A Ce substitutional on Ca (Ce_Ca) in B1 CaO was studied in r2SCAN with HSE06 band edges (remark: further charges may be stable), where its unpaired electron count at charge +2 equals 0.00 and its unpaired electron count at charge +1 equals 1. A H vacancy defect (Vac_H) in C6H4N4O3Zn [P2_1/c] (4e site (0.47, 0.63, 0.23)) was studied in r2SCAN+rVV10 with HSE06 band edges (remark: further charges may be stable), where its unpaired electron count at charge +1 equals 0.00, its unpaired electron count at charge 0 equals 1 and its unpaired electron count at charge -1 equals 0.00. A N vacancy defect (Vac_N) in InAl3N4 [Cm] (Wyckoff position 2a (0.42, 0, 0.73)) was studied in r2SCAN with HSE06 band edges (remark: further charges may be stable), where its unpaired electron count at charge +2 equals 1 and its unpaired electron count at charge +1 equals 0.00. Within r2SCAN with HSE06 band edges, In on Si's site in alpha-Si3N4 [P31c] (site 6c at 0.08 0.51 0) (remark: further charges may be stable) is found to have an unpaired electron count at charge +1 of 0.00, an unpaired electron count at charge 0 of 1 and an unpaired electron count at charge -1 of 0.00.